Yb₂SrO₄ [#62]
functional: r²SCAN
μ0M: 0.24 T

CaCr₂O₄ (calcium chromite) [#227]
functional: r2SCAN+U
μ0M: 0.85 T

C₃₂H₂₆Mn₂N₄O₁₀ [#2]
functional: r2SCAN+rVV10
μ0M: 0.17 T

Bi₂LaO₄Se [#123]
functional: r²SCAN
μ0M: 0.079 T
spin polarization ratio at the Fermi level: -96 %

UIn₂Cl₆ [#14]
functional: r2SCAN+U
μ0M: 0.077 T

TlNa₆F₁₂ [#148]
functional: r²SCAN
μ0M: 0.13 T

TlNiO3 [P21/c]
functional: r2SCAN+U
μ0M: 0.22 T

Ag₃Cl₈ [#12]
functional: r2SCAN+rVV10
μ0M: 0.043 T
spin polarization ratio at the Fermi level: -86 %

Pd₉MnTi₂ [#123]
functional: r²SCAN
μ0M: 0.29 T
spin polarization ratio at the Fermi level: -4 %

IrYb₂Ge₂ [#12]
functional: r²SCAN
μ0M: 0.078 T
spin polarization ratio at the Fermi level: -75 %

Mn3RhTe8 [R-3m]
functional: r2SCAN+rVV10
μ0M: 0.32 T
spin polarization ratio at the Fermi level: 45 %

MoBr₂Cl₃ [#2]
functional: r2SCAN+U+rVV10
μ0M: 0.073 T

IrYb [#221]
functional: r²SCAN
μ0M: 0.20 T
spin polarization ratio at the Fermi level: -78 %

Cr₂NiCsO₈ [#2]
functional: r2SCAN+U
μ0M: 0.062 T

Ga₂Sc₅Sb [#140]
functional: r²SCAN
μ0M: 0.14 T
spin polarization ratio at the Fermi level: 70 %

Fe3Rh4Zn [Pmmm]
functional: r²SCAN
μ0M: 1.49 T
spin polarization ratio at the Fermi level: -47 %